| Formula | Symmetry | System | Method | Remark | Surface energy [J/m2] | experiment |
|---|---|---|---|---|---|---|
| (11$\bar{2}$0)-oriented ZnSiPAs surface | R3m, no. 160 | 7.8 Å thick film | DFT-PBE | - | 0.4 | - |
| (11$\bar{2}$0)-oriented boron phosphide surface | R$\bar{3}$m, no. 166 | 9.7 Å thick film | DFT-PBE | - | 1.9 | - |
| (11$\bar{2}$0)-oriented thallium bismuth sulfide surface | R$\bar{3}$m, no. 166 | 8.3 Å thick film | DFT-PBE | - | 0.2 | - |
| AlB2N3 | P3m1 | (11-20) surface, 6.9 Å film | DFT-PBEsol | - | 1.5 | - |
| Zr2Co2PSb | R3m | (11-20) surface, 6.3 Å film | SevenNet-l3i5 (machine-learned potential) | - | 1.5 | - |
| TiNbC2 | R-3m | (10-10) surface, 5.4 Å film | PET-MAD-S 1.6 (machine-learned potential) | - | 3.9 | - |
| NiSi2 | Fm-3m | (111) surface, 6.2 Å film | PET-OMat-S (machine-learned potential) | - | 1.1 | - |
| Ti3CN2 | C2/m | (100) surface, 13.5 Å film | PET-MAD-S 1.6 (machine-learned potential) | - | 3.6 | - |
| (10$\bar{1}$0)-oriented wurtzite boron nitride surface | - | 11.1 Å thick film | DFT-PBEsol | doubtful: it includes the strain energy of another functional's geometry | 2.6 | - |
| (11$\bar{2}$0)-oriented MoGeC$_{2}$ surface | P3m1, no. 156 | 6.4 Å thick film | DFT-r2SCAN | doubtful: it includes the strain energy of another functional's geometry | 1.9 | - |
| (100)-oriented Cu$_{3}$Al surface | Pmmn, no. 59 | 8.5 Å thick film | EAM (force field) | - | 1.2 | - |
| (001)-oriented Ruddlesden-Popper Ba$_{2}$ZrO$_{4}$ surface | I4/mmm, no. 139 | 6.7 Å thick film | DFT-PBEsol | - | 0.6 | - |
| (100)-oriented LaZnSbO surface | P4/nmm, no. 129 | 4.2 Å thick film | DFT-r2SCAN | - | 0.7 | - |
| (11$\bar{2}$0)-oriented GaAlO$_{3}$ surface | R3c, no. 161 | 7.3 Å thick film | PET-OMAD-S (machine-learned potential) | - | 1.7 | - |
| (100)-oriented PbSn$_{4}$Se$_{5}$ surface | I4/mmm, no. 139 | 6.3 Å thick film | PET-OMat-S (machine-learned potential) | - | 0.5 | - |
| (010)-oriented Ta$_{2}$GeTe surface | Imm2, no. 44 | 7.2 Å thick film | DFT (LDA) | doubtful: it includes the strain energy of another functional's geometry | 2.0 | - |
| (010)-oriented Cd$_{3}$In surface | Immm, no. 71 | 8.3 Å thick film | DFT-PBEsol | - | 0.4 | - |
| TiGeSi | Imm2 | (010) surface, 3.5 Å film | DFT-PBE | - | 1.2 | - |
| beta-Mn2V2O7 | C2/m | (010) surface, 8.5 Å film | DFT-r2SCAN | - | 0.7 | - |
| Nb2CN | Pmmn | (010) surface, 4.4 Å film | PET-OMAD-S (machine-learned potential) | - | 1.4 | - |
| (0001)-oriented tin dioxide surface | P3$_{2}$21, no. 154 | 6.3 Å thick film | MACE-MPA-0 (machine-learned potential) | - | 0.6 | - |
| (010)-oriented PtNiGe$_{2}$ surface | Pmc2$_{1}$, no. 26 | 6.0 Å thick film | DFT-PBEsol | - | 1.9 | - |
| quartz (silica) | P3$_{2}$21, no. 154 | (0001) slab, 7.3 Å thick film | PBE+D4 | doubtful: it includes the strain energy of another functional's geometry | 2.4 | SiO2 (quartz, P3121): mean surface energy = 0.78 J/m² (powder) |
| PtPdSi2 | Pmc21 | (010) surface, 6.1 Å film | vdW-DF | doubtful: it includes the strain energy of another functional's geometry | 1.7 | - |